* TiTaNb$_{2}$N$_{4}$ (P3m1, No. 156): DFT (PBEsol) average DOS within approximately ±0.4 eV of the Fermi level 0.380 states/eV per atom
* YNi$_{2}$Ge$_{2}$ (I4/mmm, No. 139): DFT (r2SCAN) formation energy -0.72 eV atom⁻¹
* ditantalum carbide (Ta$_{2}$C) (Pbcn, No. 60): DFT (PBEsol) lattice parameter along the a axis 4.901 angstrom, cell parameter along the b axis 6.207 angstrom, unit-cell parameter c 5.365 angstrom, density ρ 15.22 g/cm3, nearest-neighbor distance averaged over all atoms 2.161 angstrom, separation of the closest pair of atoms 2.161 angstrom [lab value: Ta2C (hexagonal): density 15 g/cm³]
* Sn$_{2}$SO$_{3}$ (R$\bar{3}$m, No. 166), neutral antisite sulfur on the tin sublattice (6-fold site), 24-atom simulation cell, with respect to the elemental phases: SevenNet-0 (machine-learned potential) defect formation enthalpy ΔH$_{f}$ 3.92 eV
* TaGeSi (P3$_{2}$12, No. 153), (0001) face, 11.1 Å thin film: DFT (PBE) average DOS within approximately ±0.2 eV of the Fermi level 0.676 states/eV per atom
* LiMg$_{3}$Ag$_{4}$ (Im$\bar{3}$m, No. 229): PET-OMat-S (machine-learned potential) B$_{0}$ 57 GPa
* Au$_{3}$CuIn$_{2}$ (P4mm, No. 99): SevenNet-0 (machine-learned potential) formation energy -0.11 eV atom⁻¹
* orthorhombic Ag$_{3}$Sn, (100) face, 7.3 Å thin film: DFT (PBE) average DOS within approximately ±0.2 eV of the Fermi level 0.324 states/eV per atom